First-principles data

At the harmonic transition-state theory on rev-vdW-DF2 level, the reaction Rh(EtCp)(cod)* → Rh(cyclo[CH2CH2CHCHCH2CHCHCH])(EtCp)* + H* on Rh(211) (cod: 1,5-cyclooctadiene) (remark: this method missed its lab check on barriers; an adsorbate's ring lies on the surface, and has nearly left its metal) shows a log10 of the forward rate constant in s⁻¹ (200 °C) of 9.1, a log10 of the forward rate constant in s⁻¹ (300 °C) of 9.8, a log10 of the forward rate constant in s⁻¹ (400 °C) of 10.3 and a log10 of the backward rate constant in s⁻¹ (300 °C, per site at unit coverages) of -0.4.
According to harmonic transition-state theory on r2SCAN+rVV10//rev-vdW-DF2, the elementary step CHC(O)CC(O)O* + * → CC(O)CC(O)O* + H* on Ir(100) (remark: the same calculation in rev-vdW-DF2 missed its lab check on barriers) has a log10 of the forward rate constant in s⁻¹ (200 °C) of 4.5, a log10 of the forward rate constant in s⁻¹ (300 °C) of 6.1, a log10 of the forward rate constant in s⁻¹ (400 °C) of 7.2 and a log10 of the backward rate constant in s⁻¹ (300 °C, per site at unit coverages) of 6.1.